Simulation summary

formula & space group & system & method & remark & energy of formation [eV] \\
\hline
bridgmanite (MgSiO3) & Pnma & neutral O vacancy (next to 2 Si), 40-atom cell, from the pure elements & PBEsol+D3 & doubtful: it includes the strain energy of another functional's geometry & 6.71 \\
SrGaAl & P-6m2 & neutral Al interstitial, 24-atom cell, from the pure elements & PBEsol+D3(BJ) & doubtful: it includes the strain energy of another functional's geometry & 0.72 \\
trigonal MgZnO2 & P3m1 & V(O)⁰ center (next to 1 Mg and 3 Zn), 36-atom supercell at -4.5% equibiaxial strain parallel to (0001), pure elements as reservoirs & MACE-MPA-0 (machine-learned potential) & - & 4.30 \\
rhombohedral GaAlP2 & R3m & V(P)⁰ center (next to 3 Al and 1 Ga), supercell size: 28 atoms, reference: pure elements & PBEsol & - & 3.95 \\
orthorhombic TiP2S6 & Fdd2 & V(S)⁰ center (site 2 of 3), supercell size: 36 atoms, reference: pure elements & MACE-MPA-0+D3(BJ) (machine-learned potential) & - & 1.65 \\
trigonal MoVS2Se2 & P3m1 & Vac(Mo)⁰ center, supercell size: 24 atoms, reference: pure elements & rev-vdW-DF2 & - & 5.57 \\
Hf2CSn MAX phase & P6_3/mmc & Sn(Hf)⁰ center, supercell size: 32 atoms, reference: pure elements & PET-OMat-S (machine-learned potential) & - & 4.35 \\
monoclinic Ge5S2Te3 & Cm & V(Te)⁰ center (site 1 of 3), supercell size: 30 atoms, reference: pure elements & LDA & doubtful: it includes the strain energy of another functional's geometry & 2.50 \\
LiAgSe & P21 & neutral Ag-on-Li antisite (4-fold site), 24-atom cell, from the pure elements & PET-MAD-S 1.6 (machine-learned potential) & - & 1.90 \\
SiC & R3m & neutral Si-on-C antisite, under +2% of biaxial strain in the (111) plane, 54-atom cell, C-rich & PBEsol & doubtful & 3.85 \\
SrTiO3 & Amm2 & neutral O vacancy (site 2 of 2), 30-atom cell, from the pure elements & SevenNet-0 (machine-learned potential) & - & 5.03 \\
trigonal InGa3Se2S2 & P3m1 & S(Se)⁰ center (next to 3 In), supercell size: 32 atoms, reference: pure elements & LDA & doubtful: it includes the strain energy of another functional's geometry & -0.37 \\